Simulation summary

Q: What does HSE06 give for B substituting for Si at the Σ9 (221)[1-10] symmetric tilt grain boundary in diamond-cubic Si (in charge state -1, with 1.33 nm² of boundary area per solute atom) (remark: not checked against measurements; no finite-size charge correction)?
A: The lowest segregation energy, referenced to a substitutional site in bulk Si (negative values favour segregation) is -0.19 eV.